First-principles data

Task: estimate the r2SCAN ΔSCF on r2SCAN+rVV10 geometries result for an Al atom (in C2H6Al; bonded to 2 C, and to 2 F of the surface) of reacted AlMe3 (split into C2H6Al (on F) and CH3 (on Al)) on amorphous Al2O3 surface at a coverage of 7.2 F atoms per nm² (θ = 0.90 nm⁻²) (remark: its lab check passed, but had no case like this; one small patch, and a learned potential made the glass; the surface is metastable, as it has a lower form; other products may be lower).
Answer: Al 2p3/2 core-level shift with respect to the substrate line -0.31 eV, Al 2p3/2 initial-state shift vs. the substrate line -0.69 eV and final-state term of ΔEB(Al 2p3/2) relative to the substrate peak 0.38 eV